First-principles data

When Rh on Pd's site in free-standing monolayer PdSe2 (pentagonal) is calculated with r²SCAN+rVV10 with spin–orbit coupling (remark: such values missed their lab check), the acceptor ionization energy (0/-1) is 1.06 eV, the (0/-1) acceptor level below the conduction band is 0.55 eV and the (0/-1) charge transition level relative to the vacuum level is -4.55 eV.